Q: What does DFT (r2SCAN) give for SrLa2Pd4As4 (Pmmm)?
A: The interband ε2 (3 eV) is 13 and the interband ε2 (5 eV) is 7.6.

Q: What does DFT (r2SCAN) give for C3 Mo1 W1 Y2 (Cm)?
A: The interband ε2 (0.5 eV) is 35, the interband ε2 (0.75 eV) is 33, the interband ε2 (1 eV) is 24, the interband ε2 (1.25 eV) is 24, the interband ε2 (1.5 eV) is 17 and the interband ε2 (2 eV) is 14.

Task: estimate the DFT (r2SCAN) result for Si1 V2 (Pnma).
Answer: interband ε2 (3 eV) 20 and interband ε2 (5 eV) 9.9

Task: estimate the DFT (r2SCAN) result for As2 Nb1 Ni9 (P4/mmm).
Answer: interband ε2 (3 eV) 17 and interband ε2 (5 eV) 9.6

Task: estimate the DFT (r2SCAN) result for La3 N3 Ni2 P2 (I4/mmm).
Answer: interband ε2 (0.5 eV) 4.2, interband ε2 (0.75 eV) 7.6, interband ε2 (1 eV) 9.1, interband ε2 (1.25 eV) 5.1, interband ε2 (1.5 eV) 4.8 and interband ε2 (2 eV) 10

Task: estimate the DFT (r2SCAN) result for BaRuGe3 (I4mm).
Answer: interband ε2 (3 eV) 12 and interband ε2 (5 eV) 8.4

Q: What does DFT (r2SCAN) give for Al1 Ir1 Pd1 Ti1 (F-43m)?
A: The interband ε2 (3 eV) is 15 and the interband ε2 (5 eV) is 9.2.

Task: estimate the DFT (r2SCAN) result for As1 Pt8 Zn2 (P4/mmm).
Answer: interband ε2 (3 eV) 13 and interband ε2 (5 eV) 6.1

Q: What does DFT (r2SCAN) give for Pt1 V11 (Immm)?
A: The interband ε2 (0.5 eV) is 88, the interband ε2 (0.75 eV) is 48, the interband ε2 (1 eV) is 43, the interband ε2 (1.25 eV) is 35, the interband ε2 (1.5 eV) is 32 and the interband ε2 (2 eV) is 24.

Q: What does DFT (r2SCAN) give for Mg1 Sn1 Sr1 (P6₃mc)?
A: The interband ε2 (3 eV) is 14 and the interband ε2 (5 eV) is 4.3.

Q: What does DFT (r2SCAN) give for Au3 La4 Rh1 (Pmm2)?
A: The interband ε2 (3 eV) is 10 and the interband ε2 (5 eV) is 6.2.

Q: What does DFT (r2SCAN) give for NiCu4Zn3 (Immm)?
A: The interband ε2 (3 eV) is 8.6 and the interband ε2 (5 eV) is 7.1.